DFT results

At the DFT-r2SCAN level, HfFe₄Ga (space group F4̄3m, no. 216) shows an AU of 0.85.